crystal & symmetry & theory & total magnetic moment per atom [Bohr magnetons per atom] \\
\hline
orthorhombic Cl$_{4}$K$_{2}$Zn & Pnma & r2SCAN+rVV10 & 0.00 \\
rhombohedral Cl$_{6}$Na$_{3}$Sc & R-3 & r²SCAN & 0.00 \\
Sr2HgO2Cl2 & C2/m & r²SCAN & 0.00 \\
orthorhombic Cl$_{9}$Cu$_{4}$Li$_{13}$ & Cmmm & rev-vdW-DF2 & 0.00 \\
tetragonal Li$_{5}$Pt$_{3}$Sb$_{3}$ & I-4m2 & r²SCAN & 0.00 \\
rhombohedral FeMgO$_{3}$ & R3 & r2SCAN+U & 0.80 \\
cubic Al$_{16}$Li$_{6}$Pt$_{7}$ & Fm-3m & PBEsol & 0.00 \\
orthorhombic F$_{4}$GaRb & Cmcm & r2SCAN+rVV10 & 0.00 \\
rhombohedral InLiTe$_{2}$ & R-3m & r2SCAN+rVV10 & 0.00 \\
Th2Sn & P63/mmc & r²SCAN & 0.00 \\
tetragonal AgCs$_{2}$SbTe$_{4}$ & I-42m & r2SCAN+rVV10 & 0.00 \\
monoclinic Ga$_{13}$H$_{3}$Sb$_{10}$Te$_{3}$ & Cm & r2SCAN+D4 & 0.00 \\